Simulation summary

- Mo(110) with one threefold-site O atom per two top-layer Mo atoms (2×1 periodicity), surface Mo atom (bonded to O and 10 Mo, and to 2 O of the adsorbate; 1.1 Å below the adsorbate-free surface's top heavy atom) beside reacted RuO4 (split into O3Ru (on Mo) and O (on Mo)), coverage 0.89 per nm²: r2SCAN ΔSCF on r2SCAN+rVV10 geometries (remark: its lab check passed, but had no case like this; other products may be lower) Mo 3d5/2 XPS peak position on a Fermi-referenced binding-energy scale calibrated with one measured line 228.41 eV, Mo 3d5/2 binding energy shift relative to the substrate peak 0.52 eV, initial-state contribution to the Mo 3d5/2 core-level shift relative to the substrate peak 0.55 eV, final-state contribution to the Mo 3d5/2 core-level shift relative to the substrate peak -0.03 eV